Simulation summary

With ωB97M-V//r2SCAN+rVV10 with a CCSD(T) cluster correction, we obtain for the etch step (*Si)SiH3 → *SiH + SiH2(g) (SiH2 leaving) on Si(111) covered by 1 ML H (one per top Si atom) (1.15 nm² slab cell) (remark: r2SCAN+rVV10 missed its lab check on barriers; a structure isn't fully relaxed; no saddle was found) a reaction barrier of 2.76 eV.
Calculations on the reaction C3H9OSi* + H* → C3H10OSi at a full inhibitor layer of (dimethylamino)trimethylsilane (bound by SiMe3(NMe2) + H* → SiC3H9* + C2H7N; 2.8 per nm²) on amorphous SiO2 with 4.1 OH/nm² (in-plane cell area 1.45 nm²) with r2SCAN+rVV10 (remark: this method missed its lab check on layers' densities and losses; a lower path may exist; an unconfirmed saddle; one patch of a glass that a learned potential made; the slab has a lower form) yield an energy barrier of 1.49 eV.